At the GGA-PBEsol level, D011 NiAl₃ shows a ΔEf of -0.42 eV atom⁻¹. As measured, it has a formation enthalpy of -150.6 kJ/mol (orthorhombic, 298 K).
According to rev-vdW-DF2, Sc₃N₂ (P-3m1, No. 164) has a ΔEf of -1.73 eV atom⁻¹.
According to r²SCAN, Sc₃MgO (Pm-3m, No. 221) has a ΔEf of -1.32 eV atom⁻¹.
According to r²SCAN, Ta₄CO (P-3m1, No. 164) has a ΔEf of -0.86 eV atom⁻¹.
At the r²SCAN level, TaReOsAl (F-43m, No. 216) shows a ΔEf of -0.45 eV atom⁻¹.
At the r²SCAN level, Sc₆CoTe₂ (P-62m, No. 189) shows a ΔEf of -0.69 eV atom⁻¹.
At the r²SCAN level, MnP-type NiSi shows a ΔEf of -0.47 eV atom⁻¹. When it is measured, the formation enthalpy is -85.3 kJ/mol (298 K).
At the r²SCAN level, GaAlTeO₆ (P4₂nm, No. 102) shows a ΔEf of -2.02 eV atom⁻¹.